Calculated properties

At the ωB97X-D3(BJ) level, gaseous ZrPh(OMe)3 (name: trimethoxo(phenyl)zirconium) shows a zero-point energy of 5.860 eV.
According to r²SCAN+rVV10, the etch step (*Ge)GeH2(OH) + H(g) → *Ge• + GeH3(OH)(g) (H• breaking the last Ge-Ge back bond) on Ge(111) capped by a monolayer of H, one on each topmost Ge (1.25 nm² surface cell) (remark: not checked against measurements) has an adsorption energy before reaction (negative if bound) of -0.05 eV, a reaction energy (from the separated reactants to the separated products) of -0.97 eV, a reaction energy (from the separated reactants to the adsorbed products, before desorption) of -1.22 eV and a desorption energy of the gaseous product of 0.26 eV.
According to HSE06 ΔSCF on r²SCAN+rVV10 geometries, a Ti atom (in C6H18N3Ti; bonded to 3 N, and to O of the surface) of the adsorbed product of the step O-H* + Ti(NMe2)4 → O-Ti(NMe2)3* + HNMe2 on 4H-SiC(0001):OH (all top Si atoms singly terminated) (coverage = 1.02/nm2) (remark: not checked against measurements; an idealized termination; the product may have lower forms; less sure for a transition metal in a compound) has a core-level Ti 2p3/2 binding-energy shift (relative to Ti bonded to 4 N in gaseous Ti(NMe2)4) of 0.74 eV.
At the harmonic transition-state theory on r²SCAN+rVV10//rev-vdW-DF2 level, the reaction AlClI2* → AlI2* + Cl* on Al-terminated NiAl(100) (remark: the same calculation in rev-vdW-DF2 missed its lab check on barriers) shows a log10 of the forward rate constant in s⁻¹ (200 °C) of 7.7, a log10 of the forward rate constant in s⁻¹ (300 °C) of 8.6, a log10 of the forward rate constant in s⁻¹ (400 °C) of 9.3 and a log10 of the reaction probability per collision from the gas (300 °C) of 0.0.
At the rev-vdW-DF2 level, an ordered monolayer of the phosphonic acid C10H6F17O3P (R-PO(OH)2 → RPO3H* + H*, R = 1H,1H,2H,2H-perfluorodecyl, H* on a surface anion) on clean hexagonal La2O3(0001) slab (molecular coverage 2.99 nm⁻², 2 per periodic cell) (remark: this kind of calculation missed its lab check; such changes were mostly too negative; protons moved, so the layer isn't quite the equation's product; includes a rearrangement of the surface) shows a change in work function on coating (the step in the vacuum level, with no band bending) of 1.19 eV.
At the optB88-vdW//rev-vdW-DF2 level, the reaction Ni(CH2CHCH2)(Cp)* → Ni(CH2CCH2)(Cp)* + H* on Si-terminated NiSi2(111) precovered with 7.8 Cl per nm² (surface cell area 1.15 nm²) (remark: the same calculation in rev-vdW-DF2 missed its lab check on clean surfaces' barriers; the surface itself rearranges; the layer rearranges into a higher form than its reference, and a lower one may exist) shows an activation barrier from the adsorbed reactant of 3.09 eV and an energy of the transition state relative to the gas-phase reactant of 2.25 eV.
At the GGA-PBEsol level, Mo-site Cr at an edge dislocation with b ∥ ⟨100⟩ in Mo in No. 229 (Burgers vector b = ⟨100⟩, ξ = ⟨011⟩, glide on (011), linear defect density of 1 per 8.9 Å) shows a distance from Cr to its nearest atom (in the bulk) of 2.68 Å and a Löwdin charge of Cr (in the bulk) of 0.32 e.
According to r²SCAN, t-phase Hf0.5Zr0.5O2 (space group P42/nmc) with 3.12 cation% Y and 3.12 cation% P (zero stress, one Hf15Zr15YPO64 special quasirandom structure (SQS)) (remark: not checked against measurements; the tetragonal cell is distorted, and is tetragonal only on average) has a mean optical permittivity of 4.80.
At the LAK on r²SCAN geometries level, an O atom (bonded to 2 In and 2 Zn; 2.87 Å from the defect) at an O vacancy (charge +2; the missing O was bonded to 2 In and 2 Zn; nearest metals Zn at 2.1 Å, Zn at 2.2 Å, In at 2.3 Å, In at 2.8 Å and In at 3.3 Å) in amorphous In-Zn-O with In:Zn = 1:1 (remark: such values missed their lab check; a learned potential made the glass) shows a quadrupole coupling C_Q of ¹⁷O of 2.26 MHz.
At the ωB97M-V//ωB97X-D3(BJ) level, the gas-phase silylation SiH(N(CH3)2)3 + Si2H6 → CH3N(CH3)SiH(SiH3)N(CH3)CH3 + SiH3N(CH3)2 (remark: not checked against measurements) shows a reaction enthalpy at 298 K of 36.2 kJ/mol, a Gibbs energy of reaction at 100 °C and 1 bar of 22.6 kJ/mol, a Gibbs energy of reaction at 200 °C and 1 bar of 19.2 kJ/mol, a Gibbs energy of reaction at 300 °C and 1 bar of 15.7 kJ/mol and a Gibbs energy of reaction at 400 °C and 1 bar of 12.4 kJ/mol.
At the r²SCAN on r²SCAN+rVV10 geometries level, an O atom (in O2Ru; bonded to Ru, and to 3 W of the surface) of reacted RuO4 (split into O2Ru (on W) and 2 × O (on W)) on W(110) surface with a 1/2 ML (2×1) oxygen overlayer in threefold sites (coverage = 0.88/nm2) (remark: other products may be lower) shows a Bader charge of O (ground state) of -1.09 e, a Bader charge of O (with the core hole, counting its charge) of -0.74 e and an adsorbate's gain of Bader electrons with the core hole (which overstates the charge transfer) of 0.72.
At the ωB97M-V//r²SCAN+rVV10 level, the reaction Mn* + 2 Cl* + 2 CH3SH(g) → Mn vacancy + Mn(SCH3)2(g) + 2 HCl(g) at a top Mn atom (originally bonded to 5 Cl) on (10-14)-oriented MnCl2 surface (1.58 nm² surface cell) (remark: r2SCAN+rVV10 missed its lab check on which materials etch) shows an overall reaction energy per atom removed of 4.67 eV.
According to harmonic transition-state theory on r²SCAN+rVV10//rev-vdW-DF2, Ru(dmbd)(CO)3* → Ru(CH3C(CH)C(CH2)CH3)(CO)3* + H* on Ru(10-15) at 5.9 CO per nm² precoverage (1.69 nm² cell, dmbd: 2,3-dimethylbutadiene) (remark: the same calculation in rev-vdW-DF2 missed its lab check on clean surfaces' barriers; any barrier to entering the layer is left out; may be too fast, as any rise to the separated fragments isn't counted) has a log10 of the reaction probability per collision from the gas (300 °C, if the layer doesn't block it) of 0.0.
At the r²SCAN level, the V_Si–S complex in Ni3Si in No. 221 (S in 12-fold Ni coordination) shows a vibrational energy ħω of S in the fixed host (lowest of three modes) of 13 meV, a vibrational energy ħω of S in the fixed host (middle of three modes) of 13 meV and a vibrational energy ħω of S in the fixed host (highest of three modes) of 13 meV.
At the RPBE//r²SCAN+rVV10 level, the etch step (*Ge)SiF3 + HF(g) + H2O(g) → *GeH + H2O(g) + SiF4(g) (HF breaking the last Si-Ge back bond, with H2O as the proton's relay; once the site has reacted with 2 HF) on Si0.5Ge0.5(100)-(2×1), with one H on each dimer atom (one Si at the site coordinated before the step to F at 1.58, 1.59 and 1.59 Å and Ge at 2.37 Å, 1.22 nm² simulation cell) (remark: not checked against measurements; one random arrangement of the alloy) shows a co-adsorption energy of both molecules before reaction (negative if bound) of -0.18 eV, a reaction energy (from the separated reactants to the separated products) of -1.60 eV, a reaction energy (from the separated reactants to the adsorbed products, before desorption) of -1.41 eV and a desorption energy of both gaseous products of -0.19 eV.
According to PW6B95-D3(BJ) on a saddle from the learned potential OrbMol-v2, the gas-phase protolysis WH2Cl4 + H2 → WH3Cl3 + HCl (remark: not checked against measurements; DFT didn't confirm this saddle) has a transition-state electronic energy relative to the separated reactants (singlet path) of 71.0 kJ/mol.
At the GGA-PBEsol level, zinc blende GaN with Ca on 8.33% of the cation sites and Sn on 8.33% of the cation sites (stress-free, one quasi-random Ga40Ca4Sn4N48 cell) (remark: not checked against measurements) shows an energy relative to the wurtzite phase of 13.2 meV per formula unit.
According to rev-vdW-DF2, the band of the Al-O stretch of OH bonded to two Al and Ru (one mode per cell) at the reacting site after the step O-H* + RuCp2 → O-Ru(C5H5)* + CpH on hydroxylated α-Al2O3(0001) surface with 15.3 bridging OH groups per nm² (cell area 1.4 nm²) (remark: such values missed their lab check in r2SCAN+rVV10; the product may have lower forms; less sure, as it couples to atoms that were held) has a harmonic wavenumber of 648 cm-1.
According to ωB97X-D3(BJ), the gas-phase protonolysis Ir(hfac)(CO)2 + HCl → IrCl(CO)2 + Hhfac (Hhfac: hexafluoroacetylacetone (enol), hfac: hexafluoroacetylacetonate) has a reaction entropy at 298 K and 1 bar of 58.4 J/(mol K) and a zero-point contribution to the reaction enthalpy of 10.0 kJ/mol.
At the HSE06 on r²SCAN geometries level, an O atom (neighbours Ga at 1.86 Å (which has 5 O), Zn at 1.96 Å (4 O), Ga at 1.98 Å (5 O), Ga at 2.22 Å (4 O); 2.44 Å from the defect) at interstitial H (charge -1; as H on metal; nearest metals Ga at 1.6 Å, Zn at 2.4 Å, Ga at 2.8 Å, Zn at 2.9 Å and Ga at 3.0 Å) in amorphous multicomponent oxide with In, Ga and Zn cations in a mole ratio of 1:4:1 (remark: such values missed their lab check; a learned potential made the glass; usually not the lowest form at this charge) shows a quadrupole coupling C_Q of ¹⁷O of 2.92 MHz and a field-gradient asymmetry η of 0.89.
At the r²SCAN + Landauer transport level, N at the [001] Σ17 (410) symmetric tilt GB in fcc Cu (interstitial, 3.79 solute atoms/nm²) (remark: this method missed its lab check on pure metals' clean boundaries; may not be converged) shows a specific resistance added to the clean boundary's of 0.523 fΩ m², a specific resistance of 0.652 fΩ m², a mean electron reflection probability of 42.6 % and a Landauer conductance per area of 0.6532 ×10¹⁵ S/m².
At the r²SCAN molecular dynamics level, the recoil ejection of Hf from the surface of rearranged form of bare monoclinic HfO2(001), then modified (O replaced by 2 F: 2.8 per nm²) (kick along the outward normal to the Hf atom, which has 4 Hf-O and 2 Hf-F bonds to the surface and lies 1.21 Å below the highest atom, 1.06 nm² cell at 0 K, one trajectory after a recoil of 17.24 eV) shows a gain in potential energy (at 13.74 fs) of 2.12 eV, a gain in potential energy (at 25.52 fs) of 3.67 eV, a gain in potential energy (at 41.54 fs) of 6.33 eV, a gain in potential energy (at 58.96 fs) of 8.58 eV, a gain in potential energy (at 79.94 fs) of 9.83 eV and a gain in potential energy (at 109.33 fs) of 10.30 eV.
At the LAK on r²SCAN geometries level, an O atom (bonded to 2 Ga and 1 Zn at 1.81 to 1.97 Å) in amorphous Ga-Zn-O with Ga:Zn = 2:1 (quenched, defect-free, sample ID 5) (remark: such values missed their lab check; a learned potential made the glass) shows a quadrupole coupling C_Q of ¹⁷O of 5.09 MHz.
According to r²SCAN+rVV10 + harmonic transition-state theory on rescaled r²SCAN geometries and vibrations, S interstitial migration in Ta in No. 229 (exposed to S2 at 1 bar, extrapolated from infinite dilution, ignoring compound formation) (remark: not checked against measurements; beyond the dilute limit, so only a formal value) has a log10 of the permeability in atoms/(m s) (100 °C) of 16.6, a log10 of the permeability in atoms/(m s) (400 °C) of 16.9 and a log10 of the permeability in atoms/(m s) (800 °C) of 17.1.